Calculated properties

- the aqueous cleavage of the Si-O bond of Si(OH)2(O⁻)-OSiH3 (a cluster model of SiO2 in an alkali) by H3PO4, 3 further explicit waters, etchant at 1 mol/L, an alternative to the lowest path found, associative path: ωB97M-V/SMD//B3LYP-D4 (remark: this method missed its lab check) ΔG‡ at 25 °C (maximum rise in G from the reactants or any prior minimum) 66.4 kJ/mol
- breaking of the Si-O bond in a cluster model of SiO2, SiF3-OSiH3, on reaction with F⁻ in the aqueous phase, 3 extra explicit H2O, [etchant] = 1 M, associative pathway: ωB97M-V/SMD//B3LYP-D4 (remark: this method missed its lab check; rough, as its top isn't a saddle) ΔG‡ at 25 °C (maximum rise in G from the reactants or any prior minimum) 46.1 kJ/mol, log10 of the reaction rate per bond in 1/s from the Eyring equation at 25 °C with 1 M etchant 4.7
- Si-N bond scission by aqueous HF in Si(OH)3-NH2 (a model cluster for Si3N4), 3 extra explicit H2O, [etchant] = 1 M, associative pathway: r2SCAN-D4/SMD//B3LYP-D4 (remark: this method missed its lab check; ωB97M-V's Si-N barriers are far below those from measured etch rates) ΔG‡ at 25 °C (maximum rise in G from the reactants or any prior minimum) 17.7 kJ/mol, log10 of the reaction rate per bond in 1/s from the Eyring equation at 25 °C with 1 M etchant 9.7
- the aqueous cleavage of the Ge-Si bond of Ge(SiH3)(OH)2-SiH3 (a cluster model of SiGe) by F⁻, 2 further explicit waters, etchant at 1 mol/L, an alternative to the lowest path found, direct path with no adduct: LC-ωPBE-D3(BJ)/SMD//B3LYP-D4 (remark: this method missed its lab check; rough, as a constrained structure stands in for a saddle; ωB97M-V's barriers for Ge and SiGe are far above those from measured etch rates) ΔG‡ at 25 °C (maximum rise in G from the reactants or any prior minimum) 125.4 kJ/mol